Simulation summary

[DFT-r2SCAN] pentatitanium trisilicide (Ti5Si3) [P63/mcm], complex of one Si atom on an Ti site and one Ti vacancy (remark: this method missed its lab check on diffusion in compounds; a lower path may exist; uses lower magnetic states in which it wasn't relaxed; the path runs obliquely to this direction): migration barrier (along c) = 1.84 eV, activation energy of diffusion, formation plus migration (along c, stoichiometric crystal at 300 °C) = 7.96 eV
[optB86b-vdW on r²SCAN geometries] NbC [Fm-3m], Be migration by the interstitial mechanism (remark: not checked against measurements): migration barrier (in all three dimensions) = 2.14 eV, solution energy at the highest saddle (against bulk Be) = 4.93 eV